First-principles data

Q: What does rev-vdW-DF2 give for the H-transfer step from adsorbed CH$_2$NCH$_2$ to the Cu(111) surface, CH$_2$NCH$_2$* → CH$_2$NCH* + H* (remark: this method missed its lab check)?
A: The E$_{TS}$ − E$_{IS}$, with the adsorbed reactant as initial state is 1.24 eV.

Task: estimate the optB88-vdW//rev-vdW-DF2 result for the elementary step *SiOC(CH$_3$)(CHC(CH$_3$)(O)) → *acac + *Si over Mo(111) (acac: acetylacetonate) (remark: the same calculation in rev-vdW-DF2 missed its lab check; the barrier may be too low, as DFT didn't follow the whole path).
Answer: E$_{TS}$ − E$_{IS}$, with the adsorbed reactant as initial state 0.44 eV

Task: estimate the optB88-vdW//rev-vdW-DF2 result for the fragmentation of adsorbed CH$_3$NH$_2$ into CH$_3$ and NH$_2$ adspecies on Si-terminated t-MoSi$_2$(112) (remark: the same calculation in rev-vdW-DF2 missed its lab check).
Answer: E$_{TS}$ − E$_{IS}$, with the adsorbed reactant as initial state 1.60 eV and transition-state energy relative to the gas-phase reactant 0.35 eV

Q: What does rev-vdW-DF2 give for cleavage of RhH(PF$_3$)$_2$* into RhH(PF$_3$)* and PF$_3$* on MnP-type RhSi(011) terminated by Si (axis convention b < a < c) (remark: this method missed its lab check)?
A: The E$_{TS}$ − E$_{IS}$, with the adsorbed reactant as initial state is 1.31 eV.

Q: What does r2SCAN+rVV10//rev-vdW-DF2 give for the breakup of adsorbed SiI$_2$N(C(CH$_3$)(NCH(CH$_3$)$_2$))(CH(CH$_3$)$_2$) into surface-bound iPr-amd and SiI$_2$ fragments on the Ni-terminated δ-Ni$_2$Si(100) slab (bulk axes b < a < c) (iPr-amd: N,N'-diisopropylacetamidinate) (remark: the same calculation in rev-vdW-DF2 missed its lab check)?
A: The E$_{TS}$ − E$_{IS}$, with the adsorbed reactant as initial state is 0.38 eV.

Q: What does r2SCAN+rVV10//rev-vdW-DF2 give for the reaction cyclo[C(C(C)(CH3))CHCC(C)CHCH]* → cyclo[C(C(C)(CH2))CHCC(C)CHCH]* + H* on Ru(10-11) (remark: the same calculation in rev-vdW-DF2 missed its lab check)?
A: The E$_{TS}$ − E$_{IS}$, with the adsorbed reactant as initial state is 0.85 eV.

Q: What does optB88-vdW//rev-vdW-DF2 give for the reaction SiHI2* → SiI2* + H* on Si-terminated ZrSi2(021) (axes c < a < b) (remark: the same calculation in rev-vdW-DF2 missed its lab check)?
A: The E$_{TS}$ − E$_{IS}$, with the adsorbed reactant as initial state is 0.49 eV.

Q: What does optB88-vdW//rev-vdW-DF2 give for Mo(NH$_2$)(PF$_3$)* → Mo(NH)(PF$_3$)* + H* on the Mo/N-terminated β-Mo$_2$N(001) surface (remark: the same calculation in rev-vdW-DF2 missed its lab check)?
A: The E$_{TS}$ − E$_{IS}$, with the adsorbed reactant as initial state is 1.20 eV.

Task: estimate the optB88-vdW//rev-vdW-DF2 result for Ta(NH$_3$)I$_2$* → Ta(NH$_3$)I* + I* on the N-terminated ε-TaN(10$\bar{1}$1) surface (remark: the same calculation in rev-vdW-DF2 missed its lab check).
Answer: E$_{TS}$ − E$_{IS}$, with the adsorbed reactant as initial state 0.01 eV

Q: What does rev-vdW-DF2 give for the loss of one H atom from adsorbed SiH$_2$CH$_2$CHCH$_2$ to the Co/Si-terminated CoSi$_2$(110) surface, leaving SiHCH$_2$CHCH$_2$* and H* (remark: this method missed its lab check)?
A: The E$_{TS}$ − E$_{IS}$, with the adsorbed reactant as initial state is 0.30 eV.

Q: What does RPBE//rev-vdW-DF2 give for the reaction Rh(acac)3* → Rh(acac)2* + acac* on Rh(111) precovered with 3.8 NH per nm² (1.57 nm² cell, acac: acetylacetonate) (remark: only an estimate, as no saddle converged; the reactant is unbound in this method, so this means little)?
A: The E$_{TS}$ − E$_{IS}$, with the adsorbed reactant as initial state is 0.96 eV.

Task: estimate the r2SCAN+rVV10//rev-vdW-DF2 result for the reaction CH2CHCH* → CH2CHC* + H* on Ir(111) (remark: the same calculation in rev-vdW-DF2 missed its lab check).
Answer: E$_{TS}$ − E$_{IS}$, with the adsorbed reactant as initial state 0.27 eV

Task: estimate the RPBE//rev-vdW-DF2 result for the O-transfer step from adsorbed CH$_2$CO to the Ni(111) surface, CH$_2$CO* → CH$_2$C* + O*.
Answer: E$_{TS}$ − E$_{IS}$, with the adsorbed reactant as initial state 1.10 eV and transition-state energy relative to the gas-phase reactant 0.69 eV

Q: What does optB88-vdW//rev-vdW-DF2 give for the reaction Al(C2H5)(EtCp)* → Al(EtCp)* + C2H5* on Al/Co-terminated CoAl(110) (remark: the same calculation in rev-vdW-DF2 missed its lab check; the program warned about an electronic state)?
A: The E$_{TS}$ − E$_{IS}$, with the adsorbed reactant as initial state is 1.32 eV.

Q: What does r2SCAN+rVV10//rev-vdW-DF2 give for the reaction Ni(cyclo[CCHCHCHCH])* → Ni* + cyclo[CCHCHCHCH]* on Ni/Si-terminated NiSi(111) (remark: the same calculation in rev-vdW-DF2 missed its lab check; the saddle is mainly another motion than the bond's breaking)?
A: The E$_{TS}$ − E$_{IS}$, with the adsorbed reactant as initial state is 1.13 eV.

Q: What does r2SCAN+rVV10//rev-vdW-DF2 give for the reaction CH2NH2* → CH2NH* + H* on Al/Ni-terminated NiAl(110) (remark: the same calculation in rev-vdW-DF2 missed its lab check)?
A: The E$_{TS}$ − E$_{IS}$, with the adsorbed reactant as initial state is 1.06 eV.

Q: What does r2SCAN+rVV10//rev-vdW-DF2 give for the reaction Al(N(CH3)2)(CH3)* → Al(N(CH3)2)* + CH3* on W(110) (remark: the same calculation in rev-vdW-DF2 missed its lab check)?
A: The E$_{TS}$ − E$_{IS}$, with the adsorbed reactant as initial state is 0.58 eV.

Q: What does RPBE//rev-vdW-DF2 give for the elementary step SiH* → H* + Si* on the Si-terminated Mo$_3$Si(110) slab?
A: The E$_{TS}$ − E$_{IS}$, with the adsorbed reactant as initial state is 0.37 eV.

Task: estimate the rev-vdW-DF2 result for the reaction Ti(CH3NCH2)(N(CH3)2)Cl2* → Ti(N(CH3)2)Cl2* + CH3NCH2* on Al-terminated Al3Ti(110) (remark: this method missed its lab check).
Answer: E$_{TS}$ − E$_{IS}$, with the adsorbed reactant as initial state 0.41 eV

Task: estimate the r2SCAN+rVV10//rev-vdW-DF2 result for the reaction Rh(C2H4)2(Cp)* → Rh(C2H4)2* + (Cp)* on Al/Rh-terminated RhAl(110) (remark: the same calculation in rev-vdW-DF2 missed its lab check; the saddle is mainly another motion than the bond's breaking).
Answer: E$_{TS}$ − E$_{IS}$, with the adsorbed reactant as initial state 1.08 eV and transition-state energy relative to the gas-phase reactant 0.13 eV

Task: estimate the r2SCAN+rVV10//rev-vdW-DF2 result for H$_2$O(ads) → OH(ads) + H(ads) on Si-terminated tetragonal WSi$_2$(112) (remark: the same calculation in rev-vdW-DF2 missed its lab check).
Answer: E$_{TS}$ − E$_{IS}$, with the adsorbed reactant as initial state 0.43 eV and transition-state energy relative to the gas-phase reactant -0.16 eV

Q: What does rev-vdW-DF2 give for Hf(HCl)NCl$_2$* → HfNCl$_2$* + HCl* on Hf/N-terminated HfN(100) (remark: this method missed its lab check; freeing the products takes more than this barrier; a reactant or product has no intact minimum)?
A: The E$_{TS}$ − E$_{IS}$, with the adsorbed reactant as initial state is 0.06 eV.

Q: What does r2SCAN+rVV10//rev-vdW-DF2 give for the reaction Ti(CH3CH(CH3)O)* → Ti* + CH3CH(CH3)O* on Si-terminated C49-TiSi2(021) (axes a < c < b) (remark: the same calculation in rev-vdW-DF2 missed its lab check; the saddle has no imaginary mode on a rigid slab)?
A: The E$_{TS}$ − E$_{IS}$, with the adsorbed reactant as initial state is 1.67 eV.

Q: What does RPBE//rev-vdW-DF2 give for the dissociation of adsorbed Si$_3$H$_8$ to adsorbed SiH$_3$SiH$_2$ and SiH$_3$ on Sc/Si-terminated ScSi(010) (c < a < b setting) (remark: it probably has a faster way to split)?
A: The E$_{TS}$ − E$_{IS}$, with the adsorbed reactant as initial state is 0.07 eV and the transition-state energy relative to the gas-phase reactant is -0.87 eV.